Computed values

| Compound | Space group | Case | Functional | Result |
|---|---|---|---|---|
| ordered Zr0.5Ti0.5Se2 | P-4m2 | P = 2 GPa | GGA-PBEsol | relative volume variation -2.197 % |
| In2GaAlO6 | Cm | (001) biaxial strain, ε = -1% | GGA-PBEsol | distance from indium to the furthest atom in its first coordination sphere 2.339 Å; out-of-plane strain normal to (001) 0.933 % |